Calculated properties

NbFeB2 [Pnma] was studied in PBEsol+DMFT at 600 K with a fixed double counting, where its magnetic ions' share of the states at the poorer edge of the gap by DMFT, taken as 0 if there is no gap or a wide band sets it equals 0.00 %. Ruddlesden-Popper Sr3Cr2O7 [I4/mmm] (double counting: following, bands: pbesol, kelvin: 600) was studied in PBEsol+DMFT at 600 K, where its magnetic ions' share of the states at the poorer edge of the gap by DMFT, taken as 0 if there is no gap or a wide band sets it equals 0.00 %. Co2PdPtGe2 [P21/m] was studied in r²SCAN+DMFT at 600 K with a fixed double counting, where its magnetic ions' share of the states at the poorer edge of the gap by DMFT, taken as 0 if there is no gap or a wide band sets it equals 0.00 %. ScMnCoSi2 [P4/nmm] (double counting: fixed, bands: pbesol, kelvin: 600) was studied in PBEsol+DMFT at 600 K with a fixed double counting, where its magnetic ions' share of the states at the poorer edge of the gap by DMFT, taken as 0 if there is no gap or a wide band sets it equals 0.00 %.